Computed values

| Crystal | Symmetry | Case | Method | Remark | Result |
|---|---|---|---|---|---|
| indium gallium oxide (amorphous, 1 In per 2 Ga) | - | metal with a share of the trapped electrons at an O vacancy (charge 0) | LAK ΔSCF on r2SCAN geometries | not checked against measurements; a learned potential made the glass; some sites include a lasting rearrangement of the glass | avg. ΔBE(In 3d) (8 In sites, vs. mean In BE of the defect-free film) -0.36 eV; minimum In 3d core-level binding-energy shift over 8 In sites (relative to the In mean in the defect-free film) -0.71 eV; highest In 3d core-level shift among 8 In sites, relative to the mean In 3d binding energy of the defect-free film 0.03 eV; In 3d binding energy shift scatter (1σ, 8 sites where the selected atom is In) 0.24 eV; In 3d BE shift vs. the defect-free film's In mean (average of the 3 sites with 3 O as bonded neighbors) -0.22 eV; In 3d BE shift vs. the defect-free film's In mean (average of the 4 sites with 4 O as bonded neighbors) -0.38 eV |
| isolated slab with 8 metal-atom layers built from bulk antipolar Pbca ZrO2 in the (011) orientation | - | indexed on a 10.1 × 5.3 × 5.1 Å cell, with 3 H2O taken up on each face per 74 Å² cell | r2SCAN+rVV10 | not checked against measurements; sensitive to the arrangement of H | magnitude of the vacuum-level step across the film 0.03 eV; shift in bulk-based ionization potential from the bare-slab value (averaged over both surfaces) -0.14 eV |
| a-InGaZnO4 (low density, 5.24 g/cc) | - | O atom (bonded to 1 In, 1 Ga and 1 Zn; 3.57 Å from the defect) at an O vacancy (charge 0; the missing O was bonded to 1 In and 2 Zn; nearest metals In at 1.7 Å, Zn at 1.7 Å, Zn at 2.9 Å, Ga at 3.1 Å and Ga at 3.3 Å) | HSE06 on r2SCAN geometries | such values missed their lab check; a learned potential made the glass | ¹⁷O QCC (C_Q) 3.38 MHz |
| Mo(CO)2* on O-precovered Mo(110), 11.4 O nm⁻² | - | 1.75 nm² cell | r2SCAN+rVV10//rev-vdW-DF2 | the same calculation in rev-vdW-DF2 missed its lab check on clean surfaces; the layer has a lower arrangement that the search missed | ΔE_form (ref. Mo(s), CH4(g), H2O(g), H2(g)) 4.31 eV |
| free pair of neutral indium and lutetium atoms | - | lowest electronic state found, relative to the separate atoms | scalar-relativistic r2SCAN | not checked against measurements | energy relative to the separated atoms at R = 0.4 Å 7786.7 eV; energy relative to the separated atoms at R = 0.45 Å 5367.5 eV; energy relative to the separated atoms at R = 0.5 Å 3781.8 eV; energy relative to the separated atoms at R = 0.6 Å 2031.6 eV; energy relative to the separated atoms at R = 0.7 Å 1159.5 eV; energy relative to the separated atoms at R = 0.8 Å 678.0 eV |
| Si | - | substitutional Ni | r²SCAN | - | no. of unpaired e⁻ (charge 0) 0.0; no. of unpaired e⁻ (charge -1) 1; local magnetic moment on the Ni atom in charge state -1, within its PAW sphere 0.35 μ_B |
| amorphous SiO2 terminated with free OH groups at 1.4 per nm² | - | etch step (*O)3Si(OH) + HF(g) + H2O(g) → (*O)3SiF + H2O(g) + H2O(g) (HF replacing OH, with H2O as the proton's relay), at the Si that starts bonded to O at 1.62, O at 1.64, O at 1.64 and O at 1.66 Å, whose 1.62 Å bond breaks, 1.45 nm² cell | HSE06-D3(BJ)//r2SCAN+rVV10 with a ωB97M-V cluster correction | r2SCAN+rVV10 missed its lab check on barriers; a lower adsorbed state, with the proton already passed, may exist; one patch of a glass that a learned potential made; one site of one small amorphous model; other bonds change too; the surface is metastable, as it has a lower form | activation energy from the adsorbed state 0.66 eV |
| β-Ga2O3 | C2/m | As on O's site, on the 4i site with 3 Ga neighbours at a mean 1.87 Å | r2SCAN with HSE06 band edges | a further charge may be stable; this method missed its lab check | highest stable charge state 5 e; lowest thermodynamically stable charge state -1 e |
| the reaction AlH(Cp)* → AlH* + (Cp)* on Al-terminated θ-CuAl2(001) | - | - | RPBE//rev-vdW-DF2 | this method puts whole depositions too far uphill | energy of reaction with all species adsorbed separately 0.15 eV |
| amorphous Si3N4 surface with 4.3 NH2 nm⁻² and 4.3 NH nm⁻² | - | reaction N-H* + Hf(MeCp)2Me2 → N-Hf(MeCp)2Me* + CH4 (Hf(MeCp)2Me2 = dimethylbis(methylcyclopentadienyl)hafnium) at a full inhibitor layer of acetylacetone (enol) (bound by Hacac + NH2* → C5H7O2* + NH3; 3.4 per nm²), less one molecule per cell,, 1.16 nm² cell | HSE06-D3(BJ)//r2SCAN+rVV10 | not checked against measurements; a spectator ligand has slipped on or left its metal; its edge-sharing tetrahedra may be unusually reactive; one patch of a glass that a learned potential made; the slab has a lower form | energy of the adsorbed products relative to the separated reactants 1.22 eV |
| GaN | - | N self-interstitial, charge 0, spin 1/2, about Cs symmetry, nucleus: Ga with 4 N at 1.88 to 1.94 Å, 1.88 Å from the atom with the most spin | r2SCAN on HSE06 geometries | - | nuclear quadrupole coupling constant (NQCC) of gallium-69 20.9 MHz; Voronoi atomic spin population ρ -0.005 electrons |
| clean m-HfO2(-111) | - | C atom (in C9H17HfN2; bonded to 3 H and N; one of 4 alike) of the adsorbed product of the step HfCp(NMe2)3 → Hf(C5H5)(NMe2)2* + NMe2*, coverage 0.76 per nm² | PBEsol ΔSCF on r2SCAN+rVV10 geometries | its lab check passed, but had no case like this; the product may have lower forms | C 1s binding energy (referenced to the vacuum level of the adsorbate-free surface, calibrated to one measured line) 290.73 eV |
| orthorhombic Nb5B6 | Cmmm | r2SCAN structure, axes a < c < b | HSE06 + Boltzmann transport with a constant mean free path | not checked against measurements | Δρ⊥/ρ0 (orbital, averaged over three axes, Bλ = 100 T·nm) 2.1 %; Δρ⊥/ρ0 (orbital, averaged over three axes, Bλ = 1000 T·nm) 52 %; three-axis-averaged longitudinal orbital magnetoresistance at Bλ = 100 T·nm 0.79 %; three-axis-averaged longitudinal orbital magnetoresistance at Bλ = 1000 T·nm 14 % |
| PtSi deposition on the Si-terminated (011) face of PtSi (indexed with b < a < c) by thermal ALD with successive exposures to PtF6 and Si3H8 | - | doses: 10 Pa for 2 s then 100 Pa for 10 s, with 5 s purges | a mean-field microkinetic model on optB88-vdW//rev-vdW-DF2 (worse than guessing on published processes) | this model missed its lab check; some by-products' volatility is assumed; saturation is unsure, as dense layers rebuild the surface; a dose's limit may be the assumed depth at some temperatures; near this end, the outcome rests on a by-product's vapour pressure, which is very unsure | lowest deposition temperature within the ALD window, scanned from 50 to 400 °C 150 °C |
| clean W(110) surface | - | N atom (bonded to H and 2 Si, and to W of the surface) of intact adsorbed SiMe3(NHSiMe3), coverage 0.88 per nm² | RPBE ΔSCF on r2SCAN+rVV10 geometries | not checked against measurements; at best metastable, as a reacted form is lower | core-level N 1s binding-energy shift (relative to N bonded to H and 2 Si in gaseous SiMe3(NHSiMe3), after adding the adsorbate-free surface's work function) 0.15 eV |
| IrAl | Pm-3m | free-standing 0.64 nm thick (110) film, 3 atomic layers, with 7.9 H atoms/nm² adsorbed in an ordered layer on the top face, 300 K, current along [001] | RPBE on rescaled r2SCAN geometries | not checked against measurements | G_ball/W (ΔEF = -0.2 eV) 7.47 G₀/nm; G_ball/W (ΔEF = -0.1 eV) 7.83 G₀/nm; G_ball/W (ΔEF = +0.1 eV) 6.43 G₀/nm; G_ball/W (ΔEF = +0.2 eV) 6.08 G₀/nm |
| Ag self-diffusion in bulk fcc Ag | - | - | r²SCAN | this method missed its lab check | V_Ag formation energy 0.84 eV; formation energy of the Ag self-interstitial atom (SIA) 2.99 eV |
| the 180° domain wall on (110) in tetragonal KNbO3 | - | at -1% biaxial strain across the polar axis | HSE06 on r2SCAN+rVV10 geometries | not checked against measurements | γDW 19.2 mJ/m² |
| W(110)/amorphous Al2O3/W(110) stack | - | O atom (bonded to 1 Al at 1.77 Å and 1 W at 1.89 Å with an angle of 150°; 2.3 Å into the amorphous Al2O3 from the electrode's outer plane) in a stack | PBEsol ΔSCF on r2SCAN geometries | atoms' shifts narrowly missed their lab check; one small model of the interface; the stack has a lower, rebuilt form; the oxide's binding energies are probably too high | O 1s CEBE (zero at EF, scale calibrated to one measured line) 530.78 eV |
| N loss from adsorbed CH3C(CH2)(CH3)N to give CH3C(CH2)CH3* and N* on β-Mo2N(001) with Mo/N termination | - | - | optB88-vdW//rev-vdW-DF2 | the same calculation in rev-vdW-DF2 missed its lab check | activation barrier relative to the adsorbed reactant 0.78 eV |
| tetragonal Mo3B2 | P4/mbm | - | r2SCAN + Boltzmann transport | this method missed its lab check | a-axis phonon-limited resistivity at 373 K 25.1 μΩ·cm; ρc(373 K), phonon-limited 36.8 μΩ·cm; directionally averaged electron-phonon resistivity at 373 K 28.0 μΩ·cm |
| amorphous SiO2 on an amorphous InGaZnO4 substrate | - | O atom (bonded to 3 Si at 1.76 to 1.81 Å; 4.7 Å from the defect's centre; 5.7 Å into the amorphous SiO2 from the interface) at an O vacancy (charge +2; 3.0 Å into the amorphous SiO2 from the interface) in a stack | PBEsol ΔSCF on HSE06 geometries | atoms' shifts narrowly missed their lab check; one small model of the interface; includes a wider rearrangement of the stack; atoms move off their sites; includes this model's interface dipole | O 1s binding energy shift arising from final-state effects, relative to the average line inside the amorphous InGaZnO4 in the absence of the defect 1.45 eV |
| unpassivated germanium (100) in the p(2×2) tilted-dimer structure | - | intact adsorbed EtSH, coverage 0.78 per nm² | r2SCAN on r2SCAN+rVV10 geometries | - | vacuum-level shift upon adsorption (vs. the adsorbate-free surface) -0.59 eV |
| amorphous In-Ga-Zn oxide (In:Ga:Zn = 2:1:1) | - | O atom (neighbours Ga at 1.83 Å (which has 3 O), Zn at 1.93 Å (4 O), Zn at 1.99 Å (5 O); 2.6 Å from the defect) at an O vacancy holding one H (charge -1; as H on metal; the missing O was bonded to 2 In and 1 Ga; nearest metals In at 1.9 Å, Ga at 2.1 Å, In at 2.3 Å, Zn at 2.7 Å and Zn at 3.2 Å) | HSE06 on r2SCAN geometries | such values missed their lab check; a learned potential made the glass; it may ionize in a larger cell; metals trap two of the electrons, and in HSE06 such forms are almost never as stable as charge +1; the sign means little, as η is near 1 | ¹⁷O QCC (C_Q) 3.74 MHz; asymmetry parameter η of the electric field gradient tensor 0.95 |
| Si segregated to the coincidence interface between Mo(110) and Ti(0001) | - | one solute atom per 1.05 nm², matched at 15:14 surface cells, rotated by 0.4°, Ti strained by 1.4% and -0.6% | RPBE | the same calculation in r2SCAN missed its lab check; an idealized interface, with no sites tried inside the Ti; the partner has distorted; the host has moments that may be an artifact | change in ideal work of separation per segregant atom, Rice-Wang thermodynamic model, segregant on the Mo fracture surface (negative if embrittling) 0.06 eV |
| bare RuAl(110) surface | - | surface Al atom (bonded to 6 Ru and 2 Al, and to N and Ta of the adsorbate; 0.2 Å above the adsorbate-free surface's top heavy atom) beside reacted Ta(NMe2)5 (split into C8H24N4Ta (on Al and Ru), C2H5N (on Al and Ru) and H (on Ru)), coverage 1.00 per nm² | RPBE ΔSCF on r2SCAN+rVV10 geometries | its lab check passed, but had no case like this; its calibration, in a metal, may not carry over; other products may be lower | aluminum 2p3/2 electron binding energy below the Fermi level after calibration against a single experimental peak 72.60 eV |
| SiO2 on the {0001} faces of 4H-SiC (structural model 3) | - | C atom (bonded to 4 Si at 1.90 to 1.96 Å; 1.9 Å from the defect's centre; 1.2 Å into the 4H-SiC from the interface at the Si face (0001) of 4H-SiC) at a Si dangling bond (backed by three C) (charge 0; spin moment 1 μB; 0.7 Å into the 4H-SiC from the interface at the Si face (0001) of 4H-SiC) in a stack | PBEsol ΔSCF on HSE06 geometries | atoms' shifts narrowly missed their lab check; one small model of the interface; the mean of any spin-split line | ΔBE(C 1s) vs. the interior average of defect-free 4H-SiC 0.42 eV |
| an isolated pair of neutral Cs and Ta atoms | - | lowest electronic state found, relative to the separate atoms | scalar-relativistic LDA | not checked against measurements; lacks spin-orbit coupling, which matters here | energy relative to the separated atoms at R = 1.2 Å 134.8 eV; energy relative to the separated atoms at R = 1.3 Å 90.93 eV; energy relative to the separated atoms at R = 1.4 Å 61.13 eV; energy relative to the separated atoms at R = 1.5 Å 40.65 eV; energy relative to the separated atoms at R = 1.6 Å 26.91 eV; energy relative to the separated atoms at R = 1.8 Å 11.34 eV |
| N dangling bond bonded to two Si, close to the interface of Si3N4 on polar Al0.25Ga0.75N faces | - | 3.4 Å into the amorphous Si3N4 from interface 2, the N face, (000-1), of Al0.25Ga0.75N against Si3N4 | HSE06 | one site in one model; this method missed its lab check | Fermi level position above the Al0.25Ga0.75N VBM where the stable charge state changes between 0 and -1 1.96 eV; CTL (0/-1) depth below the Al0.25Ga0.75N CBM 1.76 eV; Et − Ev (0/-1), a-Si3N4 1.33 eV; (0/-1) charge transition level below the CBM of amorphous Si3N4 3.11 eV |
| AlN(0001) surface with 3/4 of the topmost Al atoms terminated by NH2 and the remaining 1/4 by NH3 | - | O atom (bonded to Mo; accepting an H bond from N; one of 2 alike) of intact adsorbed MoO2Cl2, coverage 1.00 per nm² | r2SCAN ΔSCF on r2SCAN+rVV10 geometries | its lab check passed, but had no case like this; the slab has an unscreened polarization field; the slab's own field lowers the top's lines by roughly 0.55 eV against the substrate's; less sure, as electrons probably drifted into a level that the hole pulls down | O 1s binding energy (referenced to the vacuum level of the adsorbate-free surface, calibrated to one measured line) 535.24 eV |
| Cu | Fm-3m | cleavage through a sheet of Mn on Cu sites in the (111) plane, 4.52 Mn per nm² or 1 per 4 primitive cells of the plane, neutral cell, cut between atomic planes 2.06 Å apart | PBEsol on rescaled r2SCAN geometries | the same calculation in r2SCAN missed its lab check | change in relaxed cleavage energy per manganese atom (energy of segregation from the crystal to the cleaved surface, negative means embrittlement) -0.02 eV; relative change in relaxed cleavage energy compared with the pristine crystal -0.5 % |
| free pair of neutral sulfur and antimony atoms | - | lowest electronic state found, spin-unrestricted | scalar-relativistic r2SCAN | - | Nα − Nβ at R = 0.6 Å 1; Nα − Nβ at R = 0.7 Å 1; Nα − Nβ at R = 0.8 Å 1; Nα − Nβ at R = 0.9 Å 1; Nα − Nβ at R = 1 Å 1; Nα − Nβ at R = 1.1 Å 1 |